Simulation summary

CaLa2O4 (space group Fd-3m) by r2SCAN meta-GGA => field gradient's asymmetry (O) 0.00, quadrupole coupling size (O) 0.728 MHz, highest NQR line (O) 0.218 MHz
rhombohedral KErS$_2$ (space group R$\bar{3}$m) by r²SCAN+rVV10 => hole mass (in the ab plane) 0.60 m_e, hole mass (along c) 3.8 m_e
SrMgNi (space group Immm) by r2SCAN meta-GGA => quadrupole coupling size (Mg) 3.82 MHz, highest NQR line (Mg) 1.02 MHz, field gradient Vzz (Ni) -2.31 ×10²¹ V/m², field gradient's asymmetry (Ni) 0.65, quadrupole coupling size (Ni) 9.05 MHz, highest NQR line (Ni) 4.83 MHz
cubic NbW$_2$Mo (space group Fm$\bar{3}$m) by r2SCAN meta-GGA => nearest neighbours (Nb–W) 2.76 Å, nearest neighbours (W–Mo) 2.76 Å
hexagonal YRh$_3$B$_2$ (space group P6/mmm) by r2SCAN meta-GGA => electrons per atom (filled shells, Y 4d) 1.9, band centre from the Fermi level (filled shells, Y 4d) -2.91 eV, electrons per atom (filled shells, Rh 4d) 8.2, band centre from the Fermi level (filled shells, Rh 4d) -3.32 eV, electrons per atom (filled shells, B 2p) 2.4, band centre from the Fermi level (filled shells, B 2p) -4.33 eV
monoclinic AuSbAs$_2$ (space group C2/m) by r2SCAN meta-GGA => shear modulus 35.3 GPa, Young's modulus 91.1 GPa, Poisson ratio 0.29, density 8.63 g/cm³, hydrostatic bulk modulus 69.8 GPa, universal anisotropy index 1.9
orthorhombic Zr$_3$CBi (space group Cmcm) by r2SCAN meta-GGA => electrons per atom (filled shells, Zr 4d) 3.0, band centre from the Fermi level (filled shells, Zr 4d) -2.21 eV, electrons per atom (filled shells, C 2p) 3.3, band centre from the Fermi level (filled shells, C 2p) -3.24 eV, electrons per atom (filled shells, Bi 6s) 1.6, band centre from the Fermi level (filled shells, Bi 6s) -11.85 eV
monoclinic Ni$_7$Ir$_3$Si$_4$ (space group C2/m) by r2SCAN meta-GGA => electrons per atom (filled shells, Ni 3d) 8.9, band centre from the Fermi level (filled shells, Ni 3d) -2.27 eV, electrons per atom (filled shells, Ir 5d) 8.1, band centre from the Fermi level (filled shells, Ir 5d) -3.51 eV, electrons per atom (filled shells, Si 3p) 3.0, band centre from the Fermi level (filled shells, Si 3p) -5.21 eV
tetragonal ordered BaIrGe$_{0.5}$Si$_{0.5}$ (space group P4mm) by r²SCAN+rVV10 => log moment slope with log volume -2.40, hydrostatic bulk modulus 25.1 GPa
monoclinic Fe$_2$Pd$_8$Cu (space group C2/m) by r2SCAN meta-GGA => volume 14.3 Å³/atom
BiSiF7 (space group P21) by HSE06 hybrid DFT => theoretical least direct gap 7.61 eV, theoretical band gap with spin-orbit coupling 5.95 eV, theoretical least direct gap with spin-orbit coupling 6.01 eV
orthorhombic CaFeIr (space group Imma) by r2SCAN meta-GGA => log moment slope with log volume 0.61, hydrostatic bulk modulus 118 GPa
monoclinic La$_2$AlSn$_2$ (space group C2/m) by r2SCAN meta-GGA => shear modulus 30.2 GPa, Young's modulus 76.7 GPa, Poisson ratio 0.27, density 6.11 g/cm³, hydrostatic bulk modulus 51.2 GPa, universal anisotropy index 2.5
orthorhombic SrGa$_2$Ge$_2$ (space group Pnma) by r2SCAN meta-GGA => formation energy -0.41 eV/atom
triclinic Nb$_2$Te$_4$O$_{13}$ (space group P$\bar{1}$) by r²SCAN + SOC => r2SCAN gap with the coupling 3.02 eV
monoclinic Ba$_3$MnMo$_2$O$_9$ (space group C2) by r²SCAN+U => quadrupole coupling size (Mo) 2.39 MHz, highest NQR line (Mo) 0.680 MHz